In3P2As in P3m1, +1.5% biaxial strain in the (0001) plane by DFT-LDA -> energy relative to the unstrained cell 4.807 meV/atom, mean in-plane stress, positive in tension 1.948 GPa